Simulation summary

Compound	Symmetry	Functional	Result
monoclinic CeS$_{2}$Cl$_{2}$	C2/m, #12	r2SCAN+rVV10	Cl 3p-band center vs. VBM (occupied states) -2.95 eV
monoclinic Hg$_{3}$HfSe$_{2}$Cl$_{6}$	P2$_{1}$/c, #14	r2SCAN+rVV10	Cl 3p-band center vs. VBM (occupied states) -1.74 eV
Cs2NpSe3	C2/m	r2SCAN+rVV10	Se 4p-band center vs. VBM (occupied states) -1.39 eV
Cs2LiPa2Se6	C2/m	r2SCAN+rVV10	Se 4p-band center vs. VBM (occupied states) -2.83 eV
GeSeBr	C2/m	r2SCAN+rVV10	Br 4p-band center vs. VBM (occupied states) -2.44 eV
monoclinic TlMgMnTe$_{3}$	P2$_{1}$/m, #11	r2SCAN+rVV10	Te 5s-band center vs. VBM (occupied states) -10.94 eV; electron occupation of the 5p subshell per tellurium atom 4.8; Te 5p-band center vs. VBM (occupied states) -2.38 eV
monoclinic Rb$_{2}$TlMoCl$_{6}$	P2$_{1}$/m, #11	r2SCAN+U+rVV10	Mo 4d-band center vs. VBM (occupied states) -2.40 eV; electron occupation of the 3p subshell per chlorine atom 5.5; Cl 3p-band center vs. VBM (occupied states) -2.04 eV
monoclinic MgSnAsP	Cc, #9	r2SCAN+rVV10	As 4p-band center vs. VBM (occupied states) -1.98 eV; electron occupation of the 3p subshell per phosphorus atom 4.2; P 3p-band center vs. VBM (occupied states) -2.21 eV
monoclinic Rb$_{3}$NaTh$_{2}$S$_{6}$	C2/m, #12	r2SCAN+rVV10	S 3p-band center vs. VBM (occupied states) -0.91 eV
monoclinic K$_{2}$Tl$_{2}$Se$_{2}$S	C2/m, #12	r2SCAN+rVV10	Se 4p-band center vs. VBM (occupied states) -2.18 eV; electron occupation of the 3p subshell per sulfur atom 4.8; S 3p-band center vs. VBM (occupied states) -2.19 eV
monoclinic Rb$_{3}$Ge$_{2}$Br$_{7}$	P2$_{1}$/c, #14	r2SCAN+rVV10	Br 4p-band center vs. VBM (occupied states) -1.96 eV
monoclinic TlMoHBr$_{6}$	C2, #5	r2SCAN+U+rVV10	H 1s-band center vs. VBM (occupied states) -6.37 eV; electron occupation of the 4p subshell per bromine atom 5.3; Br 4p-band center vs. VBM (occupied states) -2.46 eV